Calculated properties

We ran DD-RSH-CAM on Zn substituting for Ag (site 1 of 2) in Ag2TlAlS4 (I-4) (1 in 8) (remark: doubtful) and found that its net spin magnetisation per cell is 0.000 μ_B and its maximum site-projected spin moment is 0.000 μ_B.
We ran HISS on the point defect N$_{\mathrm{O}}$ (site 4 of 5) in Ta$_{2}$TiO$_{6}$ (C2/m) (4.17% N doping) and found that its net spin magnetisation per cell is 7 μ_B and its maximum site-projected spin moment is 0.841 μ_B.
We ran N12 on the point defect Mn$_{\mathrm{Li}}$ (12-fold site) in Li$_{8}$PtO$_{6}$ (R$\bar{3}$) (12.5% Mn doping) and found that its net spin magnetisation per cell is 4 μ_B and its maximum site-projected spin moment is 3.370 μ_B.
We ran DFT (r2SCAN) on the point defect Ru$_{\mathrm{Cu}}$ in chalcopyrite CuAlSe$_{2}$ (I$\bar{4}$2d) (substitution level 1/8) and found that its net spin magnetisation per cell is 3 μ_B and its maximum site-projected spin moment is 2.056 μ_B.